Computed values

HSE06 gives ordered CoBr2.5Cl0.5 (Amm2, no. 38) (remark: doubtful: it includes the strain energy of another functional's geometry) an energy of mixing ΔE_mix (reference states: CoCl3 and CoBr3, both in space group P63/mcm) of 0.603 meV per atom.